{"compound": "Mo4Re", "space_group": "No. 12", "system": "under biaxial strain of +1% in the (001) plane", "method": "PBEsol", "maximum distance from Mo to its first-shell neighbors [Å]": 2.748, "lattice strain Δd/d0 of the (001) planes [%]": -0.995}